Task: estimate the hybrid DFT (HSE06) result for hexagonal wurtzite AlN with a cation-site Si fraction of 4.17% and an anion-site C fraction of 4.17% (stress-free, one quasi-random Al46Si2C2N46 cell) (remark: not checked against measurements).
Answer: cell length a 3.105 angstrom and cell length c 4.969 angstrom

Q: What does DFT-PBEsol give for GaN (wurtzite), Sc content 41.7% of cation sites ((0001) film at +1% biaxial strain, one quasi-random Ga28Sc20N48 cell) (remark: not checked against measurements)?
A: The cell length a is 3.365 angstrom and the cell length c is 5.109 angstrom.